Simulation summary

DFT-r2SCAN gives La2MgCu4Si3 in P-4m2, #115 a lightness (L*) of 74, an a* of -1, a yellowness (b*) of -1 and a chroma in the CIE L*a*b* colour space of 2.
DFT-r2SCAN gives YZr5 in Cm a DOS at EF of 0.67 per eV per atom.
DFT-r2SCAN gives Zr5Co4Ni in P4/mmm, #123 a net magnetic moment μ of 0.0 μ_B/atom.
r2SCAN with spin–orbit coupling gives AcFeN2 in P3_121, #152 a Fe orbital magnetic moment (spin quantization axis along c) of 0.024 μ_B and an orbital moment of Fe for a-axis magnetisation of 0.025 μ_B.
DFT-r2SCAN predicts that LaMgPd2Ga2 in P-3m1 has an electric field gradient Vzz at La of 0.52 ×10²¹ V/m², a La-site field-gradient asymmetry parameter of 0.00, a magnitude of e²qQ/h at the La site of 2.58 MHz, a La NQR frequency ν_NQR (highest line) of 0.553 MHz, an electric field gradient Vzz at Mg of 1.81 ×10²¹ V/m² and a Mg-site field-gradient asymmetry parameter of 0.00.
DFT-r2SCAN gives Ca6Ni2Cu in Immm, #71 a mean Bader charge on calcium atoms of 1.13 e, a mean Bader charge on nickel atoms of -1.91 e and a mean Bader charge on copper atoms of -2.11 e.
r2SCAN+rVV10 predicts that In2Se3 in C2/m, #12 has a stiffness coefficient c11 of 88.6 GPa, a stiffness coefficient c12 of 23.2 GPa, a stiffness coefficient c13 of 22.8 GPa, a stiffness coefficient c22 of 83.8 GPa, a stiffness coefficient c23 of 21.6 GPa and a stiffness coefficient c33 of 79.0 GPa.
DFT-r2SCAN gives Ba4Zn3In in Pmm2, #25 a number of electrons in occupied 5p states per In atom of 3.5 and a normalized first moment of the occupied In 5p projected density of states about EF of -1.33 eV.